Computed values

At the r2SCAN+rVV10 level, RuNi3Ge3Si in Pm (-2.4% biaxial strain in the (001) plane) shows a near-Fermi-level density of states (DOS, window half-width ≈ 0.2 eV) of 0.222 states/eV per atom.
According to PBEsol, NbTi3Si2Ge2 in Pmmm (at 7.5 GPa) has a near-Fermi-level density of states (DOS, window half-width ≈ 0.2 eV) of 0.584 states/eV per atom.
According to PBEsol, Ta2TiC3 in Immm has a near-Fermi-level density of states (DOS, window half-width ≈ 0.2 eV) of 0.310 states/eV per atom.
At the LDA level, RuIr in Pm-3m shows a near-Fermi-level density of states (DOS, window half-width ≈ 0.2 eV) of 2.303 states/eV per atom, an average electron speed at the Fermi level of 2.741 10⁵ m/s, a spin polarisation of the electronic states near the Fermi level of 3.81 % and a largest local spin magnetic moment μ_spin of 0.151 μ_B.
According to WC, Fe4CoNi3 in I4/mmm has a near-Fermi-level density of states (DOS, window half-width ≈ 0.2 eV) of 0.818 states/eV per atom, a spin polarisation of the electronic states near the Fermi level of -42.61 % and a largest local spin magnetic moment μ_spin of 2.575 μ_B.
At the PBE level, Ta2AsP in Imm2 (+4.5% shear strain between [010] and [100]) shows a near-Fermi-level density of states (DOS, window half-width ≈ 0.2 eV) of 0.139 states/eV per atom, an energy difference ΔE with respect to the unstrained lattice of 19.69 meV per atom and a shear component of the stress tensor of 8.351 GPa.
According to r2SCAN+rVV10, MoReS4 in R3m has a near-Fermi-level density of states (DOS, window half-width ≈ 0.2 eV) of 0.616 states/eV per atom.
According to r2SCAN+rVV10, 1T-tantalum diselenide in P-3m1 (-3% biaxial (0001) strain at constant perpendicular cell length) has a near-Fermi-level density of states (DOS, window half-width ≈ 0.2 eV) of 0.442 states/eV per atom, an average electron speed at the Fermi level of 6.145 10⁵ m/s, an energy difference ΔE with respect to the unstrained lattice of 23.54 meV per atom and a mean in-plane stress σ∥ (positive = tensile) of -5.845 GPa.
According to vdW-DF-C09, BaPd2Bi2 in P4/mmm has a near-Fermi-level density of states (DOS, window half-width ≈ 0.2 eV) of 0.546 states/eV per atom.
According to r²SCAN, LiZnAuSn in F-43m has a near-Fermi-level density of states (DOS, window half-width ≈ 0.2 eV) of 0.216 states/eV per atom and an average electron speed at the Fermi level of 11.27 10⁵ m/s.
At the PBE level, PbSiGe2 in Pmm2 (+4.5% uniaxial strain along [100], other dimensions held) (remark: doubtful) shows a near-Fermi-level density of states (DOS, window half-width ≈ 0.2 eV) of 0.120 states/eV per atom.
At the rev-vdW-DF2 level, HfPtTe4 in P2/m shows a near-Fermi-level density of states (DOS, window half-width ≈ 0.2 eV) of 0.393 states/eV per atom.
At the rSCAN level, LuRu3B2 in P6/mmm (+3% biaxial (0001) strain at constant perpendicular cell length) shows a near-Fermi-level density of states (DOS, window half-width ≈ 0.2 eV) of 0.664 states/eV per atom.
At the PBEsol level, ZrZn3 in I4/mmm shows a near-Fermi-level density of states (DOS, window half-width ≈ 0.2 eV) of 0.363 states/eV per atom.
At the r²SCAN level, Pb2NbTiO6 in P4/mmm shows a near-Fermi-level density of states (DOS, window half-width ≈ 0.2 eV) of 0.238 states/eV per atom.
According to PBEsol, Sn3Ge2Si in Cm (-3.6% uniaxial strain along [100]) has a near-Fermi-level density of states (DOS, window half-width ≈ 0.2 eV) of 0.085 states/eV per atom, an energy difference ΔE with respect to the unstrained lattice of 11.41 meV per atom and a uniaxial tensile stress (negative in compression) of -3.514 GPa.
According to PW91, AgCo2Al6 in P4/mmm (at 4 GPa) has a near-Fermi-level density of states (DOS, window half-width ≈ 0.2 eV) of 0.609 states/eV per atom.
According to RPBE, MoCu2Al in F-43m has a near-Fermi-level density of states (DOS, window half-width ≈ 0.2 eV) of 0.752 states/eV per atom, an average electron speed at the Fermi level of 2.975 10⁵ m/s, a spin polarisation of the electronic states near the Fermi level of 10.46 % and a largest local spin magnetic moment μ_spin of 1.327 μ_B.
At the r²SCAN level, L12 Fe3Ni in Pm-3m shows a near-Fermi-level density of states (DOS, window half-width ≈ 0.2 eV) of 0.995 states/eV per atom, a spin polarisation of the electronic states near the Fermi level of -74.75 % and a largest local spin magnetic moment μ_spin of 2.877 μ_B.
According to PBEsol, bismuth-IV (biaxial ε∥ = +1.6%, (001) plane) has a near-Fermi-level density of states (DOS, window half-width ≈ 0.2 eV) of 0.524 states/eV per atom, an energy difference ΔE with respect to the unstrained lattice of 3.746 meV per atom and a mean in-plane stress σ∥ (positive = tensile) of 1.322 GPa.
According to RPBE, TiAgAl2 in Fm-3m has a near-Fermi-level density of states (DOS, window half-width ≈ 0.2 eV) of 0.824 states/eV per atom, an average electron speed at the Fermi level of 2.862 10⁵ m/s, a spin polarisation of the electronic states near the Fermi level of 44.75 % and a largest local spin magnetic moment μ_spin of 0.792 μ_B.
According to rev-vdW-DF2, WReS2Se2 in P-6m2 has a near-Fermi-level density of states (DOS, window half-width ≈ 0.2 eV) of 0.475 states/eV per atom.
At the PBE level, titanium disilicide in Fm-3m shows a near-Fermi-level density of states (DOS, window half-width ≈ 0.2 eV) of 1.063 states/eV per atom, an average electron speed at the Fermi level of 3.720 10⁵ m/s, a spin polarisation of the electronic states near the Fermi level of 15.75 % and a largest local spin magnetic moment μ_spin of 0.229 μ_B.
According to PBEsol, yttrium dialuminide in Fd-3m (at the lattice parameters of LuAl2) has a near-Fermi-level density of states (DOS, window half-width ≈ 0.2 eV) of 0.652 states/eV per atom.